Simulation summary

reaction [Fe(OH)₂(H₂O)₄]⁺(aq) ⇌ [Fe(OH)₃(H₂O)₃](aq) + H⁺(aq); r2SCAN-D4/SMD//B3LYP-D4 with 12 explicit outer waters (remark: the same calculation in ωB97M-V/SMD missed its lab check; the method's mean absolute error on like measurements is 2.6 log units); acid ionization constant (pK_a) at 25 °C 5.3
amorphous In-Zn oxide (In:Zn = 1:2), O atom (bonded to 1 In and 3 Zn; 3.22 Å from the defect) at an O vacancy holding one H (charge +1; as H on metal; the missing O was bonded to 1 In and 2 Zn; nearest metals Zn at 1.9 Å, In at 2.0 Å, Zn at 2.0 Å, In at 3.2 Å and Zn at 3.3 Å); DFT (r2SCAN) (remark: such values missed their lab check; a learned potential made the glass); oxygen-17 quadrupolar coupling C_Q -1.89 MHz; η (EFG) 0.25
gas-phase dissociative electron attachment e⁻ + InH2Ph → InH2 + Ph⁻; r2SCAN-D4//ωB97X-D3(BJ) (remark: not checked against measurements); thermochemical onset at 0 K 2.04 eV
dissociation of adsorbed CH₃N(CH₃)CH₂CH₂NCH₃ into adsorbed CH₃N(CH₃)CH₂CH₂NCH₂ and H on the Ni/Si-terminated NiSi(111) surface; harmonic transition-state theory on r2SCAN+rVV10//rev-vdW-DF2 (remark: the same calculation in rev-vdW-DF2 missed its lab check on barriers); log10 of the rate constant of the forward reaction in s⁻¹ at 200 °C 5.5; log10 of the rate constant of the forward reaction in s⁻¹ at 300 °C 6.7; log10 of the rate constant of the forward reaction in s⁻¹ at 400 °C 7.6; log10 of the backward rate constant in site⁻¹ s⁻¹ at 300 °C and unit coverages 2.4
otherwise H-covered Si(001)-2×1, with its top two layers of Ge, reaction Cl* + H* → HCl(g) (recombinative desorption) at the two atoms of one dimer (Ge-Cl and Ge-H), in-plane supercell area 2.36 nm²; transition-state theory on rev-vdW-DF2//r2SCAN+rVV10 (remark: r2SCAN+rVV10 missed its lab check on barriers; the products lie above the transition state); log10(k/s⁻¹) at 400 °C 2.1; log10(k/s⁻¹) at 600 °C 4.6; log10(k/s⁻¹) at 800 °C 6.2; log10(k/s⁻¹) at 1000 °C 7.4
gold in Fm-3m, #225; RPBE; unit cell dimension a 4.200 Å; vs measured: a = 4.07 Å (cubic)
alpha-aluminum oxide, substitutional Cr on the Al site, charge 0, spin 3/2, about C3 symmetry, nucleus: Al with 6 O at 1.85 to 1.98 Å, 3.53 Å from the atom with the most spin, mean of 3 alike; hybrid DFT (HSE06) (remark: the isotropic part lacks core polarization); a_iso(²⁷Al) 2.25 MHz; b(²⁷Al) = (A_∥ − A_iso)/2 0.59 MHz
*Si₂H₆ → *SiH₃SiH₂ + *H on Ru(0001) predosed with silicon to 11.8 atoms nm⁻², slab cell with a surface area of 1.02 nm²; harmonic transition-state theory on rev-vdW-DF2 (remark: this method missed its lab check on clean surfaces' barriers; the surface itself rearranges; the layer rearranges into a lower form than its reference; the layer has a lower arrangement that the search missed); log10 of the backward rate constant in site⁻¹ s⁻¹ at 300 °C and unit coverages -2.0